At the r²SCAN level, monoclinic Fe2 Ni1 Se4 [Cm] shows a states at the Fermi level of 0.45 per eV per atom.
At the r²SCAN level, orthorhombic In4 Ir1 S1 [Imma] shows a states at the Fermi level of 0.29 per eV per atom.
According to r²SCAN+rVV10, monoclinic As1 Ba6 P2 [C2/m] has a states at the Fermi level of 0.096 per eV per atom.
At the r²SCAN level, orthorhombic Ni6 Pt5 Ru1 [Immm] shows a states at the Fermi level of 1.10 per eV per atom.
At the r²SCAN level, hexagonal Al1 Cu5 [P-62m] shows a states at the Fermi level of 0.27 per eV per atom.
At the r²SCAN level, tetragonal As4 Ir3 Rh1 Sr2 [P-4m2] shows a states at the Fermi level of 0.42 per eV per atom.
According to r²SCAN, tetragonal B4 Co4 Nd1 [P4<sub>2</sub>/n] has a states at the Fermi level of 0.42 per eV per atom.
According to r²SCAN+rVV10, rhombohedral Bi1 In1 S2 [R-3m] has a states at the Fermi level of 0.011 per eV per atom.
According to r²SCAN, tetragonal Ir1 Pt3 Zn4 [P4/mmm] has a states at the Fermi level of 0.30 per eV per atom.
According to r²SCAN, hexagonal Co<sub>2</sub>As (dicobalt arsenide) [P-62m] has a states at the Fermi level of 0.28 per eV per atom.
According to r²SCAN, cubic Ir1 La1 Rh1 Y1 [F-43m] has a states at the Fermi level of 0.43 per eV per atom.
At the r²SCAN level, cubic S1 Tc1 Te1 [F-43m] shows a states at the Fermi level of 0.028 per eV per atom.